According to r²SCAN, Ba7Sr2 (P-31m) has a magnetic moment per atom of 0.00 Bohr magnetons per atom.

According to r²SCAN, Zr2RuPdSb2 (I-42d) has an electric field gradient Vzz at Zr of -3.23 ×10²¹ V/m², a quadrupole asymmetry parameter for zirconium of 0.90, a size of the Zr NMR quadrupolar coupling CQ of 13.7 MHz, a highest NQR transition frequency for Zr of 3.69 MHz, an electric field gradient Vzz at Ru of 0.59 ×10²¹ V/m² and a quadrupole asymmetry parameter for ruthenium of 0.00.

At the r2SCAN+rVV10 level, RaSe3 (P-421m) shows an average electron effective mass of 0.53 m_e.

At the r²SCAN level, SrAg3Ga3 (R-3m) shows a reflectance at 450 nm of 67 %, a reflectance at 550 nm of 70 %, a reflectance at 633 nm of 70 % and a reflectance at 650 nm of 70 %.

According to r²SCAN, Ca2CoRh2Ir2B4 (Fmmm) has an electric field gradient Vzz at Ca of -3.72 ×10²¹ V/m², a quadrupole asymmetry parameter for calcium of 0.86, a size of the Ca NMR quadrupolar coupling CQ of 3.67 MHz, a highest NQR transition frequency for Ca of 0.725 MHz, an electric field gradient Vzz at Co of -4.02 ×10²¹ V/m² and a quadrupole asymmetry parameter for cobalt of 0.41.

According to r²SCAN, HfNiRhPd (Pmmm) has an absorption cross section per particle volume (C_abs/V) for a small sphere immersed in water, 400 to 700 nm of 6.8 μm²/μm³ and an absorption cross section per particle volume (C_abs/V) for a small sphere immersed in water, 700 to 1350 nm of 4.0 μm²/μm³.

At the r²SCAN level, SrInAl (C2/m) shows a mean imaginary part of the interband dielectric function from 800 to 2500 nm of 26.

According to r²SCAN, LuOsPO (P4/nmm) has a volume per atom of 15.1 Å³/atom.